DFT results

Q: What does r2SCAN+rVV10 give for the aluminum zirconium nitride Al2ZrN2 (space group C2/m)?
A: The volume per atom is 12 A^3/atom.

Q: What does vdW-DF3-opt1 give for the Mg-Ag-Cu compound MgAg2Cu (space group I4/mmm) (-2.4% biaxial strain in the (110) plane)?
A: The volume per atom is 15 A^3/atom.